Simulation summary

According to r2SCAN+rVV10 with HSE06 band edges, the cubic BAs(110)/cubic CdS(110) heterointerface has a band offset VBM(BAs) − VBM(CdS) of 1.74 eV and a band offset CBM(BAs) − CBM(CdS) of 1.38 eV.
At the a dielectric-dependent hybrid with spin–orbit coupling level, a LaScO3/Ba0.5Ca0.5SnO3 heterostructure (substrate: LaScO3(001)) shows a band offset VBM(LaScO3) − VBM(Ba0.5Ca0.5SnO3) of 0.677 eV, a theoretical band gap Eg of LaScO3 of 6.168 eV and a theoretical band gap Eg of Ba0.5Ca0.5SnO3 of 3.963 eV.
According to r²SCAN, a TiC/AlP(001) Schottky junction has an areal energy density of the interface of 0.43 J/m^2.
At the r2SCAN+rVV10 level, the fcc Pd(111)/monoclinic CaGa4O7(100) interface shows a shortest interfacial contact distance of 2.06 Å and an interfacial dipole of -0.46 eV.